First-principles data

- Zn₈AuAg₃Zr₄ (Imm2): r2SCAN+rVV10+SOC (remark: doubtful: it includes the strain energy of another functional's geometry) ZrAuZn₂–ZrAgZn₂ mixing energy (Cmcm endmembers as reference) 1.591 meV/atom